DFT results

Compound, Symmetry, System, Functional, Density of electronic states g(E) within roughly 0.4 eV on either side of the Fermi level [states/eV per atom]
barium disilicide, "P6/mmm, No. 191", "Cs substituting for Ba (Cs_{Ba}), 4.17% Cs substitution", DFT-HSE06, 0.435
Cu2 In1 S3, "Cm, No. 8", -, DFT-PBEsol, 0.471